Calculated properties

crystal	space group	case	theory	remark	volume change per Te atom relative to the pure host [Å^3]
Si	Fd3̄m, no. 227	periodically ordered alloy containing 1 Te_Si per 16 Si lattice sites, modeled as electrically neutral Si₁₅Te in a R3m cell	r2SCAN	a metastable form, as the cell has a lower one with no load; good to about 1 Å³	10.2